| Formula | System | Functional | Remark | Result |
|---|---|---|---|---|
| p-OSG (SiCOH) with 2 CH3 per 3 Si (cell composition Si27C18O45H54) | reaction Si-O + H2O → Si-OH + H-O of one molecule with one Si-O bond, at one 1.63 Å bond picked for a low product, with the attacked Si bonded to 3 O and 1 C, and the leaving O to 2 Si at an angle of 160° to the bond | transition-state theory on r2SCAN+rVV10 | not checked against measurements; the glass is a bond-switching model; rough, as the saddle's unstable mode wasn't resolved; no tunnelling or back reaction | log10(A/s⁻¹) at 25 °C (ZPE term included in A) 11.9; log10(k/s⁻¹) at 400 °C, with the molecule already next to the bond -1.2; log10(r/s⁻¹) for the per-bond rate r at 400 °C and an equilibrium gas pressure of 1 bar -5.9; log10(A/s⁻¹) at 400 °C (ZPE term included in A) 11.4; log10(k/s⁻¹) at 900 °C, with the molecule already next to the bond 4.0; log10(r/s⁻¹) for the per-bond rate r at 900 °C and an equilibrium gas pressure of 1 bar -1.1 |
| amorphous Zn2SiO4 | reaction Zn-O + H2O → Zn-OH + H-O of one molecule with one Zn-O bond, at one 1.96 Å bond picked as typical, with the attacked Zn bonded to 4 O, and the leaving O to 1 Si and 2 Zn at angles of 113° and 121° to the bond | transition-state theory on r2SCAN+rVV10 | not checked against measurements; a learned potential made the glass; other bonds change too; no tunnelling or back reaction | log10(A/s⁻¹) at 25 °C (ZPE term included in A) 14.3; log10(A/s⁻¹) at 400 °C (ZPE term included in A) 13.7; log10(A/s⁻¹) at 900 °C (ZPE term included in A) 13.6 |
| amorphous carbon-doped silicon oxide (SiCOH) with a methyl/Si molar ratio of one third (represented by Si30C10O55H30) | reaction Si-O + NH3 → Si-NH2 + H-O of one molecule with one Si-O bond, at one 1.61 Å bond picked as typical, with the attacked Si bonded to 4 O, and the leaving O to 2 Si at an angle of 132° to the bond | transition-state theory on r2SCAN+rVV10 | not checked against measurements; the glass is a bond-switching model; no tunnelling or back reaction | log10(A/s⁻¹) at 900 °C (ZPE term included in A) 11.3 |
| a-ZrO2 | reaction Zr-O + NH3 → Zr-NH2 + H-O of one molecule with one Zr-O bond, at one 2.02 Å bond picked for a low transition state, with the attacked Zr bonded to 6 O, and the leaving O to 3 Zr at angles of 130° and 132° to the bond | transition-state theory on r2SCAN+rVV10 | not checked against measurements; a learned potential made the glass; other bonds change too; includes the molecule's move from another atom, where it may react more easily; the attacked bond doesn't fully break; no tunnelling or back reaction | log10(A/s⁻¹) at 25 °C (ZPE term included in A) 15.0; log10(A/s⁻¹) at 400 °C (ZPE term included in A) 13.9; log10(A/s⁻¹) at 900 °C (ZPE term included in A) 13.6 |
| amorphous Si42C10O64 cell representing H-free SiOC with 9 at.% C | reaction Si-C + H2O → Si-OH + H-C of one molecule with one Si-C bond, at one 1.89 Å bond picked as typical, with the attacked Si bonded to 2 O and 2 C, and the leaving C to 4 Si at angles of 84°, 103° and 112° to the bond | transition-state theory on r2SCAN+rVV10 | not checked against measurements; the glass is a bond-switching model; no tunnelling or back reaction | log10(A/s⁻¹) at 25 °C (ZPE term included in A) 14.3; log10(k/s⁻¹) at 400 °C, with the molecule already next to the bond -5.0; log10(r/s⁻¹) for the per-bond rate r at 400 °C and an equilibrium gas pressure of 1 bar -13.6; log10(A/s⁻¹) at 400 °C (ZPE term included in A) 13.1; log10(k/s⁻¹) at 900 °C, with the molecule already next to the bond 2.3; log10(r/s⁻¹) for the per-bond rate r at 900 °C and an equilibrium gas pressure of 1 bar -5.9 |
| Si32P4O74 model of phosphosilicate glass with one phosphorus atom per eight silicon atoms | reaction P-O + HCl → P-Cl + H-O of one molecule with one P-O bond, at one 1.6 Å bond picked for a low transition state, with the attacked P bonded to 4 O, and the leaving O to 2 P at an angle of 133° to the bond | transition-state theory on r2SCAN+rVV10 | not checked against measurements; the glass is a bond-switching model; other bonds change too; the highest of 2 saddles; rough, as the saddle's unstable mode wasn't resolved; a higher saddle may lie on the way; no tunnelling or back reaction | log10(A/s⁻¹) at 900 °C (ZPE term included in A) 11.9 |
| a-SiO2 | reaction Si-O + H2O → Si-OH + H-O of one molecule with one Si-O bond, at one 1.63 Å bond picked as typical, with the attacked Si bonded to 4 O, and the leaving O to 2 Si at an angle of 126° to the bond | transition-state theory on r2SCAN+rVV10 | not checked against measurements; a learned potential made the glass; no tunnelling or back reaction | log10(A/s⁻¹) at 900 °C (ZPE term included in A) 12.3 |
| non-crystalline SiC hydrogenated to 42 at.% H (cell formula Si40C44H60) | reaction Si-CH3 + NH3 → Si-NH2 + CH4 of one molecule with one Si-CH3 bond, at one 1.87 Å bond picked for a low transition state, with the attacked Si bonded to 1 H and 3 C, and the leaving C to 3 H and 1 Si at angles of 107°, 112° and 114° to the bond | transition-state theory on r2SCAN+rVV10 | not checked against measurements; the glass is a bond-switching model; no tunnelling or back reaction | log10(A/s⁻¹) at 25 °C (ZPE term included in A) 14.0; log10(k/s⁻¹) at 400 °C, with the molecule already next to the bond -1.0; log10(r/s⁻¹) for the per-bond rate r at 400 °C and an equilibrium gas pressure of 1 bar -7.5; log10(A/s⁻¹) at 400 °C (ZPE term included in A) 13.0; log10(k/s⁻¹) at 900 °C, with the molecule already next to the bond 4.6; log10(r/s⁻¹) for the per-bond rate r at 900 °C and an equilibrium gas pressure of 1 bar -1.6 |